Compound; System; Theory; Remark; Result
the reaction MoOCl3* → MoCl3* + O* on Mo(110) precovered with 10.7 CO per nm²; 1.12 nm² cell; RPBE//rev-vdW-DF2; "the saddle has no imaginary mode on a rigid slab; an earlier saddle may be higher"; "energy of the transition state relative to the gas-phase reactant 2.89 eV; energy of the transition state less that on the clean surface, both relative to the gas 5.61 eV"
surface reaction Ir(hfac)(CO)2* -> Ir(hfac)(CO)* + CO* over the (211) facet of Ir precovered with 4.4 Al per nm²; 1.82 nm² cell, hfac: hexafluoroacetylacetonate; RPBE//rev-vdW-DF2; -; energy of the transition state relative to the gas-phase reactant -2.81 eV